- baddeleyite-type HfO₂, complex of a magnesium atom occupying a hafnium lattice site and a hydrogen interstitial (Mg_Hf–Hᵢ), charge 0, spin 1/2, about C1 symmetry, nucleus: Hf with 7 O at 2.04 to 2.27 Å, 2.1 Å from the atom with the most spin: PBEsol on HSE06 geometries (remark: this charge is never the stable one) net spin within the atom's Voronoi cell -0.007 electrons